near-interfacial oxygen vacancy in the Al2O3/Al0.25Ga0.75N(0001) system, z = 0.8 Å into the a-Al2O3 from interface 1, Al0.25Ga0.75N Ga face (0001) against amorphous Al2O3, coordinated by 2 Al and 1 Ga / HSE06 hybrid DFT (remark: one site in one model; a nearby site is lower; a lower state of another sort isn't counted; a lower structure may be missing; this method missed its lab check) / ε(+2/0) − E_VBM, Al0.25Ga0.75N: 2.37 eV / EC − Et (+2/0, Al0.25Ga0.75N): 1.35 eV / +2/0 trap level above the valence band edge of amorphous Al2O3: 2.66 eV / EC − Et (+2/0, a-Al2O3): 2.78 eV
N vacancy close to the Si3N4/Al0.25Ga0.75N interface for the two polar orientations of Al0.25Ga0.75N, a-Si3N4/Al0.25Ga0.75N(000-1) N-face, interface 2, 2.3 Å into the a-Si3N4, site bonded to 3 Si / HISS (remark: one site in one model; a metastable level in HSE06; a nearby site is lower; a lower state of another sort isn't counted; the defect moves or rebonds away from this site; the same calculation in HSE06 missed its lab check) / ε(+1/0) − E_VBM, Al0.25Ga0.75N: 3.46 eV